At the r2SCANh level, ordered ZnTe0.5S0.5 (space group No. 122) shows a static dielectric constant of 9.6.